Calculated properties

DFT-HSE06 predicts that SnGeP2 (I-42d) (remark: without LO-TO splitting) has a highest optical phonon frequency at Γ of 373 cm-1.